H_i in amorphous InGaZnO4 with a low mass density of 4.75 g/cm³, 168-atom sample no. 1, Fermi level at the conduction band minimum, against ½H2; HISS (remark: a learned potential made the glass; not checked against measurements; includes a lasting rearrangement of the glass); defect formation energy at the lowest-energy site (q = -1, OH beside two trapped electrons): -0.41 eV
decomposition of surface-bound CH2C(CH2)CHO to surface-bound CH2C(CH2)CO and hydrogen adatom on Ru(0001); RPBE//rev-vdW-DF2; activation energy (E_a) relative to the adsorbed reactant state: 0.31 eV
amorphous HfO2 and amorphous SiO2 between TiN(001) electrodes with 1.7 more O per nm², O atom (bonded to 1 H at 0.99 Å, 1 Si at 1.67 Å and 1 Ti at 2.19 Å; bonded to the added H; 2.1 Å into the amorphous SiO2 from the electrode's outer plane) at interstitial H (2.3 Å into the amorphous SiO2 from the electrode's outer plane) in a stack; PBEsol ΔSCF on r²SCAN geometries (remark: atoms' shifts narrowly missed their lab check; one small model of the interface; the oxide's binding energies are probably too high); O 1s core-level binding energy referenced to E_F and calibrated against one experimental peak: 533.09 eV
gaseous Ti(NMe2); ωB97M-V//PBE0-D3(BJ); spin multiplicity of the ground state: 4
a-In–Ga–Zn–O with cation ratio In:Ga:Zn = 1:4:1, Ga atom (neighbours O at 1.84, 1.85, 1.98 and 2.28 Å; H at 1.60 Å; nearest metal Ga at 3.03 Å; 1.6 Å from the defect) at an O vacancy holding one H (charge +1; as H on metal; the missing O was bonded to 3 Ga; nearest metals Ga at 1.8 Å, Ga at 2.0 Å, Ga at 2.2 Å, Ga at 3.1 Å and Zn at 3.1 Å); LAK ΔSCF on r²SCAN geometries (remark: not checked against measurements; a learned potential made the glass; without the cell's charged background, about 0.2 eV higher per unit of positive charge); ΔBE(Ga 2p) relative to the Ga mean in the defect-free film: 0.21 eV
gas-phase dissociative electron attachment e⁻ + AlMe(Me-amd) → Al(Me-amd) + CH3⁻, Me-amd: N,N'-dimethylacetamidinato; r²SCAN-D4//ωB97X-D3(BJ) (remark: not checked against measurements); thermodynamic threshold (T = 0 K): 2.29 eV
the gas-phase dissociation SiHFCl → SiHCl + F; r²SCAN-D4//ωB97X-D3(BJ) (remark: not checked against measurements); bond dissociation energy at 0 K: 5.39 eV
the aqueous oxidation of the Si-Si bond of SiH(OSiH3)(SiH3)-SiH3 (a cluster model of silicon's native oxide) by H2O2, 3 further explicit waters, etchant at 1 mol/L, multistep oxidation; PBE0-D3(BJ)/SMD//B3LYP-D4 (remark: this method missed its lab check); complexation free energy at 25 °C (reactant complex minus separated reactants): 27.3 kJ/mol; Gibbs free energy change for forming the intermediate adduct from the separated reactants at 25 °C: 72.9 kJ/mol; Gibbs free energy change from the free reactants to the second transition state (Si–O bond forms as the Si–Si and O–O bonds break, with 2 hydrogen transfers) at 25 °C: 81.2 kJ/mol; free energy of the product complex with respect to the isolated reactants at 25 °C: -473.0 kJ/mol
H2 adsorbed on the Si-terminated HfSi(210) surface (b < c < a); r²SCAN+rVV10//rev-vdW-DF2 (remark: the same calculation in rev-vdW-DF2 missed its lab check on binding energies); free energy of adsorption with harmonic vibrational contributions at 200 °C and 10 Pa: 0.53 eV; free energy of adsorption with harmonic vibrational contributions at 300 °C and 10 Pa: 0.72 eV; free energy of adsorption with harmonic vibrational contributions at 400 °C and 10 Pa: 0.91 eV
wurtzite-structure Al0.75Sc0.25N with 2.08% of its cation sites occupied by Y, stress-free, one quasi-random Al35Sc12YN48 cell; r²SCAN+rVV10; N effective coordination number: 3.8; mean N bond length: 1.935 Å
Al(CH3)2ClI(a) → Al(CH3)2Cl(a) + I(a) on the Al-terminated (110) face of Al3Ta; harmonic transition-state theory on rev-vdW-DF2 (remark: this method missed its lab check on barriers; an earlier saddle may be higher; only an estimate, as no saddle converged); base-10 logarithm of the forward reaction rate constant in s⁻¹ at 200 °C: 11.2; base-10 logarithm of the forward reaction rate constant in s⁻¹ at 300 °C: 11.2; base-10 logarithm of the forward reaction rate constant in s⁻¹ at 400 °C: 11.2; log10 of the site-normalized backward rate constant in s⁻¹ at unit coverages, 300 °C: 8.5
gaseous BFI2, name: fluorodiiodoborane; PBE0-D3(BJ)//ωB97X-D3(BJ); vertical ionization energy: 9.46 eV
O-deficient site (V_O) with 2 H added, close to the a-HfO2/a-In3GaZn2O8 interface, 0.1 Å into the amorphous HfO2 from interface 1; HSE06 (remark: one site in one model; a lower structure may be missing; the passivant doesn't stay bonded at the defect; a nearby site is lower; a lower state of another sort isn't counted; not checked against measurements); E_bind (>0 if bound) with respect to 2 separate H_i at 5.6 Å inside a-HfO2, E_F at the a-In3GaZn2O8 valence-band maximum: 0.28 eV; binding energy, positive = bound, referenced to 2 separate H interstitial atoms 5.6 Å into the amorphous HfO2, at E_F = E_mid(a-In3GaZn2O8): 0.28 eV; E_B (bound if positive) relative to 2 separate interstitial H atoms at 5.6 Å in a-HfO2, for E_F = E_CBM(a-In3GaZn2O8): 0.28 eV
monoclinic Ga2O3 (C2/m, monoclinic), (100) cleavage, β-gallia-type structure, axes b < c < a, β = 104°, cut between atomic planes 1.83 Å apart, with O outermost on both sides; r2SCAN; cohesive stress at a rigid separation of 1.05 Å: 8.24 GPa; cohesive stress at a rigid separation of 1.4 Å: 4.90 GPa; cohesive stress at a rigid separation of 1.9 Å: 2.30 GPa; cohesive stress at a rigid separation of 2.6 Å: 0.22 GPa; cohesive stress at a rigid separation of 3.6 Å: 0.20 GPa
gas-phase reaction Al(CH3CH(CH3)O)Cl2 → Al(CH3)Cl2 + CH3CHO; ωB97M(2)//PBE0-D3(BJ) (remark: not checked against measurements); ΔH_298K of reaction: 157.2 kJ/mol
baddeleyite-type HfO2, Au at the Hf position; r²SCAN with HSE06 band edges (remark: a charge may not be stable; such peaks were too low in GaN); peak photon energy emitted if hole capture by the -2 charge state is radiative: 2.21 eV
gaseous RuClBr3⁻, quartet, anion of: tribromochlororuthenium; r²SCAN-D4//ωB97X-D3(BJ) (remark: a ground state's spin is unsure); sextet–quartet electronic energy gap, E(sextet) − E(quartet): 0.00 eV; electronic spin-state splitting E_doublet − E_quartet: 0.48 eV
the gas-phase dissociative electron attachment e⁻ + Zr(tBu)Cl3 → Zr(tBu)Cl2⁻ (rearranged) + Cl; B2GP-PLYP-D3(BJ)//ωB97X-D3(BJ) (remark: not checked against measurements; a ground state's spin is unsure); thermodynamic threshold (T = 0 K): 4.32 eV
gas-phase dissociation CoMe(CO) → CoMe + CO; ωB97M-V//ωB97X-D3(BJ) (remark: not checked against measurements; unsure, as CCSD(T) disagrees); bond dissociation energy at 0 K: 1.20 eV
an isolated pair of neutral B and Nb atoms, lowest electronic state found, head-on collision, by centre-of-mass energy; scalar-relativistic LDA (remark: not checked against measurements); closest-approach distance at 1000 eV: 0.3768 Å; closest-approach distance at 3000 eV: 0.2329 Å
wurtzite AlN (P6_3mc, hexagonal), Hg at the Al position, net spin 2 μB at charge +1 and 1 μB at charge 0; HISS (remark: such values missed their lab check); vertical emission energy for radiative capture of an electron by the defect in charge state +1: 4.95 eV; vertical absorption energy for exciting an electron from the defect at charge 0 to the conduction band: 6.29 eV; E_em^vert (h⁺ capture, initial q = 0): 0.33 eV; vertical absorption energy for exciting a valence band electron to the defect at charge +1: 1.67 eV
reaction IrCp(CO)2* + O* → Ir(CO)2* + cyclo[CH(O)CHCHCHCH]* on Ir(111); r²SCAN+rVV10//rev-vdW-DF2 (remark: the same calculation in rev-vdW-DF2 missed its lab check; the saddle is only one stage's, and another may be higher; DFT didn't follow the whole path); E_act vs. separately adsorbed reactants: 1.61 eV
formation of [ZnCl3(H2O)]⁻ from [ZnCl2(H2O)2] and Cl⁻ in water with release of H2O; ωB97M-V/SMD//B3LYP-D4 with 12 explicit outer waters (remark: this method missed its lab check; the method's mean absolute error on like measurements is 1.8 log units); log stability constant (log₁₀ K) at 25 °C: -1.7; standard reaction Gibbs energy at 25 °C: 9.7 kJ/mol
pair of neutral P and Ir atoms in vacuum, lowest electronic state found, head-on collision, by centre-of-mass energy; scalar-relativistic ωB97M-V (remark: not checked against measurements); closest-approach distance at 1000 eV: 0.580 Å; closest-approach distance at 3000 eV: 0.4082 Å